{"compound": "a free-standing (001) film of 10 cation layers cut from rutile (P42/mnm) TiO2", "system": "2×2 cell, with 8 H2O taken up on each face per 84 Å² cell", "method": "r²SCAN+rVV10", "remark": "not checked against measurements; these methods wrongly put other TiO2 phases below rutile", "ΔE vs. bulk rutile (P42/mnm) + free H2O at 0 K [meV per cation]": -81.5}